- tetragonal Sc2PdIn (P4/mmm, #123): r2SCAN colour parameter L* 74, a* 1, colour coordinate b* 8, C* value in CIELAB color space 8
- orthorhombic Sc2IrPdAl4 (Amm2, #38): r2SCAN colour parameter L* 77, a* 1, colour coordinate b* 7, C* value in CIELAB color space 7
- tetragonal Sc2ZrCuO (P4/mmm, #123): r2SCAN colour parameter L* 76, a* 2, colour coordinate b* -5, C* value in CIELAB color space 5
- cubic Al (Pm-3n, #223): r2SCAN colour parameter L* 97, a* 0.00, colour coordinate b* 0.00, C* value in CIELAB color space 0.00
- tetragonal Pt7InSi2 (I4/mmm, #139): r2SCAN colour parameter L* 81, a* 1, colour coordinate b* 1, C* value in CIELAB color space 2
- HfZr3C2Se2 (P3m1): r2SCAN colour parameter L* 72, a* 4, colour coordinate b* 10, C* value in CIELAB color space 11
- La6Ge3SeS2 (C2/m): r²SCAN+rVV10 colour parameter L* 62, a* 4, colour coordinate b* -4, C* value in CIELAB color space 6
- tetragonal Ca2ZnIn5 (I4/mmm, #139): r2SCAN colour parameter L* 93, a* -1, colour coordinate b* 1, C* value in CIELAB color space 1